Calculations on a metal with a share of the trapped electrons at interstitial H (charge -1; with two electrons trapped on metals) in a-In–Ga–Zn–O with cation ratio In:Ga:Zn = 2:1:2 with HSE06 on r2SCAN geometries (remark: such values missed their lab check; a learned potential made the glass; some sites may ionize in a larger cell; most sites include a lasting rearrangement of the glass; most sites are probably less stable than at charge +1) yield a site-averaged magnitude of the ⁶⁷Zn NMR quadrupolar coupling C_Q (9 such Zn sites) of 21.8 MHz, a minimum magnitude of the ⁶⁷Zn quadrupolar coupling constant C_Q over 9 sites where that atom is Zn of 12.2 MHz, a max abs(C_Q) of ⁶⁷Zn over 9 sites where the atom is Zn of 32.8 MHz and a 1σ spread in the magnitude of C_Q(⁶⁷Zn) across 9 Zn sites of 6.9 MHz.
Calculations on dissociative electron attachment to gas-phase In(NH₂)₂ forming NH₂⁻ and In(NH₂) with r2SCAN-D4//ωB97X-D3(BJ) (remark: not checked against measurements) yield a 0 K thermochemical threshold energy of 0.71 eV.
With harmonic transition-state theory on optB88-vdW//rev-vdW-DF2, we obtain for splitting of chemisorbed CH₃C into adsorbed CH₂C and a hydrogen adatom on Si-terminated NbSi₂(101̄2) (remark: the same calculation in rev-vdW-DF2 missed its lab check on barriers; the barrier may be too low, as DFT didn't follow the whole path) a log10 of the forward rate constant in s⁻¹ at 200 °C of 4.8, a log10 of the forward rate constant in s⁻¹ at 300 °C of 6.2, a log10 of the forward rate constant in s⁻¹ at 400 °C of 7.2 and a base-10 logarithm of the per-site reverse rate constant in s⁻¹ at 300 °C and unit coverages of 6.3.
With B2GP-PLYP-D3(BJ)//ωB97X-D3(BJ), we obtain for dissociative electron capture by gaseous GaH₃(C₂H₄) to give GaH₂(C₂H₄) + H⁻ (remark: not checked against measurements) a 0 K thermochemical threshold energy of 2.40 eV.
Calculations on the reaction CpH* → (Cp)* + H* on Si-terminated TaSi2(10-12) with rev-vdW-DF2 (remark: a much lower path may exist) yield a carbon-hydrogen distance in the activated complex (bond being broken) of 1.43 Å, a magnitude of the imaginary vibrational wavenumber at the saddle point, slab kept rigid of 746 cm^-1, a total net Bader charge of the adsorbed species in the TS geometry of -0.74 e and a zero-point energy contribution to the forward activation barrier of -0.16 eV.
With LDA on r2SCAN+rVV10 geometries, we obtain for a free-standing (010) film of 6 cation layers cut from monoclinic (P21/c) ZrO2 (with 1 NH3 taken up on each face per 27 Å² cell) (remark: not checked against measurements; sensitive to the arrangement of H) a magnitude of the vacuum-level offset between the two faces of 0.00 eV.
Calculations on Be on In's site in bixbyite In2O3 in Ia-3 (on the In site with 6 O neighbours at a mean 2.19 Å, net spin 1 μB at charge 0 and 0 μB at charge -1) with r2SCAN (remark: the same atoms are lower as another defect; such barriers missed their lab check, and real ones can be far lower) yield a classical thermal barrier for electron capture from the 1D configuration-coordinate model, starting charge state 0 of 0.01 eV.
Calculations on monoclinic Hf₀.₅Zr₀.₅O₂, space group P21/c, doped with gadolinium (12.5% of cation sites) and containing 3.12% compensating oxygen vacancies (clamped to the polar phase's (111) plane at +2% biaxial strain, in its own lowest orientation, one quasi-random Hf14Zr14Gd4O62 cell) with r2SCAN+rVV10 yield an effective coordination number of Gd of 6.7, an average first-shell bond length of Gd of 2.312 Å, an effective coordination number of Hf of 6.5, an average first-shell bond length of Hf of 2.117 Å, an effective coordination number of Zr of 6.5 and an average first-shell bond length of Zr of 2.135 Å.
Calculations on a free-standing (100) film of 4 cation layers cut from body-centred tetragonal (P42/mnm) GaN (indexed on a 5.5 × 5.5 × 3.2 Å cell, bare) with r2SCAN+rVV10 (remark: not checked against measurements) yield a surface stress fxx (x along the 3.19 Å cell edge, tensile > 0) of -1.34 N/m, a surface stress ⊥ 3.19 Å cell edge (+ tensile, − compressive) of -1.39 N/m and an absolute in-plane shear surface stress parallel to the 3.19 Å cell edge of 0.00 N/m.
Calculations on Ge-O bond breaking by HF(aq) plus H₃O⁺(aq) in GeO₂ modeled as a Ge(OH)₃-OGeH₃ cluster (3 further explicit waters, etchant at 1 mol/L, its parts already together, associative path) with ωB97M-V/SMD//B3LYP-D4 (remark: this method missed its lab check) yield a free energy of the pre-reaction complex with respect to the isolated reactants at 25 °C of 20.4 kJ/mol, a first transition-state Gibbs energy referenced to infinitely separated reactants (germanium–fluorine bond formation and 2 hydrogen transfers, 25 °C) of 37.6 kJ/mol, a Gibbs free energy of the first intermediate (adduct) relative to the separated reactants at 25 °C of 6.1 kJ/mol, a ΔG(TS2, 2 H transfers) vs. separated reactants at 25 °C of 16.4 kJ/mol, a Gibbs free energy change from the separated reactants to the second intermediate, an adduct, at 25 °C of 1.3 kJ/mol and a Gibbs free energy of TS3 (Ge-O bond cleavage) relative to the separated reactants at 25 °C of 26.4 kJ/mol.
Calculations on Si replacing Al in B3 aluminium phosphide (with the pure elements as reservoirs) with r2SCAN with HSE06 band edges (remark: not checked against measurements) yield an E_form (EF at midgap) of 1.02 eV and a most stable charge state with the Fermi level at midgap of 1 e.
With transition-state theory on rev-vdW-DF2//r2SCAN+rVV10, we obtain for 1-octanethiol adsorbed on methylated amorphous SiO2 (a model of SiOCH), with 2.8 Si-CH3 and 1.4 OH per nm² (2.90 nm² cell) (remark: not checked against measurements; one patch of a glass that a learned potential made; the slab may have a lower form) an Arrhenius activation energy for molecular desorption (250 °C) of 0.73 eV, a log10 of the rate constant for non-dissociative desorption in s⁻¹ at 150 °C of 10.1, a log10 of the rate constant for non-dissociative desorption in s⁻¹ at 250 °C of 11.7 and a log10 of the rate constant for non-dissociative desorption in s⁻¹ at 350 °C of 12.8.
Calculations on the gas-phase reaction HfMeCl3 → HfCl3 + Me with a collision-limit estimate on PBE0-D3(BJ) (remark: not checked against measurements) yield a log₁₀ of the upper-bound high-pressure-limit rate coefficient in s⁻¹ at 200 °C of -17.3, a log₁₀ of the upper-bound high-pressure-limit rate coefficient in s⁻¹ at 300 °C of -11.2 and a log₁₀ of the upper-bound high-pressure-limit rate coefficient in s⁻¹ at 400 °C of -7.0.
Calculations on CN adsorbed on Co/Si-terminated CoSi₂(110) (1.21 nm² cell) with optB88-vdW//rev-vdW-DF2 (remark: not checked against measurements) yield an adlayer energy of formation normalized per adsorbate, 10.7 adsorbates per nm², reference gases CH₄, NH₃ and H₂ of 2.78 eV, an adlayer energy of formation normalized per adsorbate, 11.5 adsorbates per nm², reference gases CH₄, NH₃ and H₂ of 2.92 eV and an adlayer energy of formation normalized per adsorbate, 13.2 adsorbates per nm², reference gases CH₄, NH₃ and H₂ of 3.16 eV.
Calculations on tantalum trialuminide (TaAl₃) in I4/mmm (D022 structure, in tension along [001], other stresses relaxed) with r2SCAN yield a strain energy at 1% tensile strain of 1.4 meV/atom, a strain energy at 2.5% tensile strain of 8.4 meV/atom, a strain energy at 5% tensile strain of 32.2 meV/atom, a strain energy at 7.5% tensile strain of 69.5 meV/atom, a strain energy at 10% tensile strain of 118.3 meV/atom and a strain energy at 12.5% tensile strain of 176.7 meV/atom.
Calculations on the aqueous conversion of [AlF3(H2O)3] (octahedral, singlet) to [AlF3(H2O)] (tetrahedral, singlet) (balanced by liquid water) with LC-ωPBE-D3(BJ)/SMD//B3LYP-D4 with no outer waters (remark: not checked against measurements) yield a Gibbs energy change under standard-state conditions at 25 °C of 8.1 kJ/mol.
With r2SCAN, we obtain for a-SiOₓ with x = 1.5 and one extra Sn atom (charge 0, mean over cells' lowest sites) (remark: the glass is a bond-switching model) a total spin magnetic moment of 1 μB.
With rev-vdW-DF2, we obtain for CH₃CCCCH₃(ads) → CH₃CC(ads) + CH₃C(ads) on RuAl(100) with Al termination (remark: this method missed its lab check; the saddle has no imaginary mode on a rigid slab) an intrinsic activation energy of the surface step, from the adsorbed reactant of 1.32 eV.
With r2SCAN + spin-orbit coupling + Boltzmann transport with a constant relaxation time, we obtain for ScRhGe in P-62m (r2SCAN structure) (remark: the same calculation in r2SCAN missed its lab check on Hall coefficients for a constant mean free path; the mean Hall coefficient's sign depends on the scattering that is assumed; so anisotropic that a polycrystal's value can lie far from the mean) an ordinary Hall coefficient R0 at 295 K in a weak field parallel to a (negative for electron-like carriers) of 4.39 ×10⁻¹⁰ m³/C, a low-field ordinary Hall coefficient RH at 295 K for B ∥ c of 0.998 ×10⁻¹⁰ m³/C and a directional mean of the ordinary Hall coefficient for ωcτ ≪ 1 at 295 K (RH < 0 for electrons) of 3.26 ×10⁻¹⁰ m³/C.
Calculations on an O atom (bonded to 2 Ga and 1 Zn; 3.66 Å from the defect) at an O vacancy holding one H (charge -1; as H on metal; the missing O was bonded to 1 Ga and 3 Zn; nearest metals Zn at 2.0 Å, Ga at 2.2 Å, Zn at 2.5 Å, Zn at 2.5 Å and Zn at 2.7 Å) in amorphous InGaZnO4 of low density (5.53 g/cm³) with r2SCAN (remark: not checked against measurements; a learned potential made the glass; it may ionize in a larger cell; metals trap two of the electrons, and in HSE06 such forms are almost never as stable as charge +1; without the cell's charged background, about 0.2 eV higher per unit of positive charge; with the core hole its sign may differ) yield an initial-state oxygen 1s core-electron binding energy minus its mean value in the film without defects of 0.46 eV and a ΔEB(O 1s, initial state) with respect to the same site in the defect-free cell of 0.33 eV.
With scalar-relativistic ωB97M-V, we obtain for a neutral Ni atom interacting with a neutral As atom in vacuum (lowest electronic state found, relative to the separate atoms) (remark: not checked against measurements) an interaction energy at a separation of 2 Å of -1.766 eV.
With rev-vdW-DF2//r2SCAN+rVV10, we obtain for the reaction Si2Cl6 → Si2Cl5* + Cl* at a full inhibitor layer of butanethiol (bound by BuSH → C4H9* + S* + ½ H2; 2.7 per nm²) on bare W(110) surface (1.48 nm² cell) (remark: not checked against measurements; an unconfirmed saddle) an apparent activation energy relative to the separated reactants of 0.33 eV, an activation barrier relative to the adsorbed state of 0.94 eV and an inhibitor-induced shift in transition-state energy (inhibited minus uninhibited surface, each at its best site) of 0.86 eV.
With CCSD(T)//ωB97X-D3(BJ), we obtain for the gas-phase dissociation GaEtCl2 → GaCl2 + C2H5 (remark: not checked against measurements) a bond strength (BDE, 0 K) of 3.11 eV.
Calculations on gaseous Hf(O)H⁺ (triplet, rearranged, cation of: hydridooxohafnium) with ωB97X-D3(BJ) yield a ZPE of 0.344 eV.